Calculated properties

compound  case  functional  remark  result
amorphous-phase SrTiO<sub>3</sub>  reaction Sr-O + NH3 → Sr-NH2 + H-O of one molecule with one Sr-O bond, at one 2.5 Å bond picked as typical, with the attacked Sr bonded to 8 O, and the leaving O to 1 Ti and 4 Sr at angles of 87°, 95°, 104° and 105° to the bond  PBE0-D3(BJ) on r2SCAN+rVV10 geometries  barely checked against measurements; a learned potential made the glass; other bonds change too; probably about 0.2 eV too low, to judge by coupled cluster on molecules; the search is unsure in glasses with a metal; includes the molecule's move from another atom, where it may react more easily; the attacked bond doesn't fully break  barrier height from the molecule's lowest-energy configuration adjacent to the bond 1.48 eV
adsorbed P atom on Al<sub>3</sub>Ti(110) with Al termination  1.4 phosphorus atoms per square nanometre, energetically most favourable site  rev-vdW-DF2  -  maximum atomic displacement d<sub>max</sub> in the host 0.28 angstrom; host strain energy E<sub>strain</sub> 0.35 eV
single Al adatom at a close-packed step of fcc Co(100)  -  RPBE  -  nearest-neighbor Co distance at the step foot 2.47 angstrom; Bader atomic charge at the step foot 0.97 e; magnitude of the Hirshfeld spin moment at the step's foot 0.11 μB
Al(CH3CH(CH2)CH3)2(iPr-amd) adsorbed on Al-terminated Ni2Al3(10-11)  iPr-amd: N,N'-diisopropylacetamidinate  optB88-vdW//rev-vdW-DF2  the same calculation in rev-vdW-DF2 missed its lab check; some starts fell apart, so it may be short-lived  adsorption energy (negative values indicate binding) -1.84 eV; ΔE<sub>f</sub> [Al(s), CH<sub>4</sub>(g), NH<sub>3</sub>(g), H<sub>2</sub>(g) reference] 8.28 eV
clean Nb(110)  ordered monolayer of the thiol C8H18S (R-SH → RS* + ½ H2, R = octyl), 3.72 × 10¹⁴ molecules/cm², 2 per cell  rev-vdW-DF2  this kind of calculation missed its lab check; such changes were mostly too negative  Φ<sub>coated</sub> − Φ<sub>uncoated</sub> -1.90 eV
amorphous HfO<sub>2</sub> surface model (OH coverage = 6.7 nm⁻²)  band of the bend of OH bonded to two Hf (the 5th highest in wavenumber of 6 such; one mode per cell), 1.2 nm² per periodic cell  rev-vdW-DF2  not checked against measurements; one small patch, and a learned potential made the glass  surface-normal component of the infrared intensity per cell 43 km/mol
*CH<sub>3</sub>CH<sub>2</sub>I → *C<sub>2</sub>H<sub>5</sub> + *I on Rh(111) predosed with fluorine to 9.9 atoms nm⁻²  slab cell with a surface area of 1.01 nm²  rev-vdW-DF2  this method missed its lab check on clean surfaces' barriers  reaction barrier measured from the adsorbed reactant 0.44 eV; reverse barrier referenced to the products adsorbed separately 0.96 eV; E<sub>TS</sub>(covered) − E<sub>TS</sub>(clean), both relative to the gas phase -0.31 eV
aqueous-phase reaction of Ga(OH)<sub>2</sub>(NHGaF<sub>2</sub>(H<sub>2</sub>O))(H<sub>2</sub>O) with H<sub>2</sub>O<sub>2</sub> to give GaF<sub>2</sub>(OOH)(H<sub>2</sub>O) and Ga(OH)<sub>2</sub>(NH<sub>2</sub>)(H<sub>2</sub>O)  1 M undissociated species in pure water, implicit solvent only  LC-ωPBE-D3(BJ)/SMD//B3LYP-D4  checked against only a few measurements  G(products) − G(reactants) at 25 °C 18.4 kJ/mol